DFT results

PBE predicts that the (100) facet of tetragonal PdCoFe in No. 107 (4.2 Å film) has a work function of 4.3 eV. WC predicts that a (11-20) film of BaSi2 (about 10 Å thick, with Sc for the outermost Ba) has a work function of 4.7 eV. As measured, As (R-3m) has a work function of 4.72 eV (photoelectric). r2SCAN+D3(BJ) predicts that a sheet of gray As in R-3m (4 layers) (remark: doubtful) has a work function of 4.2 eV. r2SCAN gives the (001) facet of orthorhombic MoW2Si6 in No. 21 (19.8 Å film) a work function of 4.2 eV.